* orthorhombic HgS in Pmn2₁, (100) surface plane, 3.8 Å slab: GGA-PBEsol ionization potential 5.20 eV [measured: HgS (phase not stated): ionisation energy = 5.9 eV (photoelectric threshold)]
* orthorhombic LiSb₃O₄Cl₂ in Amm2, (110) surface plane, 3.7 Å slab: r²SCAN+rVV10 ionization potential 5.85 eV
* MoSSe in Pnnm, sheet, 3 layers: DFT-LDA ionization potential 5.43 eV
* monoclinic MgSbSe₂Br in C2/m, (110) surface plane, 11.3 Å slab: HISS+SOC ionization potential 6.43 eV
* monoclinic NaNiO₂ in P2₁/c, (010) surface plane, 13.5 Å slab: r²SCAN+rVV10 ionization potential 4.19 eV
* BaCrO4 in Cmcm, (001) surface, 11.9 Å film: r²SCAN ionization potential 7.15 eV
* monoclinic Mo₅S₇SeTe₂ in Cm, nanosheet, 2-layer stack: rev-vdW-DF2 (remark: doubtful) ionization potential 5.27 eV
* monoclinic Bi₃GaO₆ in P2₁/c, (001) surface plane, 8.1 Å slab: r²SCAN ionization potential 5.47 eV